Q: What does PBEsol + non-self-consistent spin-orbit coupling on rescaled r2SCAN geometries give for Rh (Fm-3m, no. 225) (remark: not checked against measurements)?
A: The ballistic conductance per cross-sectional area of the bulk crystal for [011] transport at 300 K is 2.28 ×10¹⁵ S/m².

Q: What does r2SCAN ΔSCF on r2SCAN+rVV10 geometries give for a C atom (bonded to H, 2 C and Ru; C-C 1.42 to 1.47 Å, C-Ru 2.17 Å) of intact adsorbed Ru(EtCp)2 on clean W(110) (adsorbed at a surface density of 0.88 × 10¹⁴ per cm²) (remark: its lab check passed, but had no case like this; partly dissociated, with a bond stretched by over 18%)?
A: The binding energy E$_b$ of the carbon 1s level with respect to the Fermi energy after calibration to one experimental line is 284.21 eV.

Q: What does LC-ωPBE-D3(BJ)/SMD//B3LYP-D4 give for the aqueous cleavage of the Si-O bond of SiF3-OAs(OH)2 (a cluster model of arsenic-doped oxide) by acid hydrolysis with H3O⁺ (3 additional explicit water molecules, 1 M etchant, associative mechanism) (remark: this method missed its lab check; probably too high, as the hydronium must stay beside the bond)?
A: The Gibbs energy of activation at 25 °C taken as the largest increase from the reactants or any preceding minimum is 56.6 kJ/mol and the log10 of the per-bond transition state theory rate in s⁻¹ at 25 °C in 1 M etchant is 2.9.

Q: What does scalar-relativistic r2SCAN give for the isolated neutral Ni–Rh diatomic system (unrestricted formalism, lowest electronic state obtained)?
A: The ⟨S^2⟩ at 0.3 Å separation is 0.76, the ⟨S^2⟩ at 0.35 Å separation is 0.76, the ⟨S^2⟩ at 0.4 Å separation is 0.76, the ⟨S^2⟩ at 0.45 Å separation is 0.76, the ⟨S^2⟩ at 0.5 Å separation is 0.76 and the ⟨S^2⟩ at 0.6 Å separation is 3.76.

Task: estimate the r2SCAN-D4//PBE0-D3(BJ) result for the gas-phase reaction [Ga(NEtMe)3]2 → 2 Ga(NEtMe)3 (remark: not checked against measurements).
Answer: ΔH$_{diss}$ at 298 K 163.8 kJ/mol

Task: estimate the r2SCAN+rVV10 result for a parallel bilayer of WS2 on MoS2 midway between AbA BcB and AbA CaC stacking (sites lettered from the bottom, anions in capitals, strained to a common lattice, doped by two symmetric gates, carriers at 300 K, atoms held fixed) (remark: not checked against measurements).
Answer: ΔF$_{el}$ relative to AbA BcB stacking (n$_e$ = 3×10¹³ cm⁻²) 14.19 meV per unit cell

Q: What does rev-vdW-DF2//r2SCAN+rVV10 give for SiMe3(NEt2) adsorbed on amorphous SiO2 with 4.1 Si-CH3 per nm² (intact molecule, surface coverage 0.69 nm^-2) (remark: not checked against measurements; one small patch, and a learned potential made the glass)?
A: The binding energy to the surface (negative if bound) is -0.55 eV.

Q: What does harmonic transition-state theory on r2SCAN+rVV10//rev-vdW-DF2 give for scission of AlH$_2$Br* into AlHBr* and H* on γ-TiAl(110) terminated by Al (remark: the same calculation in rev-vdW-DF2 missed its lab check on barriers; the slab's lower magnetic state isn't used)?
A: The log10 of the reverse rate constant in s⁻¹ at 300 °C, per site at unit coverages is 8.8 and the log10 of the probability of reaction per surface impingement from the gas at 300 °C is 0.0.